DFT results

* tetragonal AlSc2YN4 (space group I-4m2, #119), +1.5% biaxial strain in the (001) plane: PET-OMat-S (machine-learned potential) strain energy 5.796 meV atom⁻¹, average in-plane stress (tensile positive) 5.058 GPa
* orthorhombic Au2Na4CSe (space group Amm2, #38): PW91 V/N 21.2 Å³ per atom